Computed values

monoclinic HfO2 (P21/c), As on O's site, on the O site with 3 Hf neighbours at a mean 2.08 Å, net spin 1 μB at charge 0 and 0 μB at charge -1 | HISS (remark: one charge is never the lowest (negative U); the host also self-traps holes; such values missed their lab check) | free-to-bound emission linewidth at 0 K (hole capture in charge state -1) 0.50 eV